First-principles data

DFT-r2SCAN predicts that the beryllium-silicon pair (Be_{Ga}–Si_{Ga}) in zinc-blende gallium arsenide [F-43m] (charge 0, Cs symmetry, local vibrational mode: the 2nd highest of 6) has a share of the mode's kinetic energy (on the defect's Be) of 0.93, a share of the mode's kinetic energy (on an As 2.31 Å from the defect's Be) of 0.03 and an angle of the motion from a ⟨100⟩ direction (for the defect's Be) of 18 degrees.
DFT-r2SCAN predicts that gallium interstitial in amorphous La2O3 (for q = +1, averaged over cells with only the lowest-energy site of each counted) (remark: a learned potential made the glass; charge or spin leaves the guest in some cells) has a Bader charge of Ga of 1.08 e and a net spin moment of 0.0 μB.
HSE06 on r2SCAN geometries predicts that a Zn atom (bonded to 4 O; 3.59 Å from the defect) at an O vacancy with one H 3.7 Å away (charge -1; as H on metal; the missing O was bonded to 4 In; the metals nearest to the vacant site are Ga at 1.7 Å, In at 1.7 Å, In at 1.8 Å, In at 3.2 Å and Zn at 3.6 Å) in amorphous oxide with a metal composition of In:Ga:Zn = 4:1:1 (remark: such values missed their lab check; a learned potential made the glass; it may ionize in a larger cell; metals trap two of the electrons, and in HSE06 such forms are almost never as stable as charge +1) has a quadrupole coupling C_Q of ⁶⁷Zn of -37.5 MHz.
HSE06-D3(BJ) on r2SCAN+rVV10 geometries gives a bilayer of H-WSTe (S-W-Te from the bottom) in AbA BaB stacking (stacking written from the bottom layer up, anion sites capitalized) (remark: not checked against measurements) an electrostatic potential step (vacuum above minus below) of 2890.6 mV.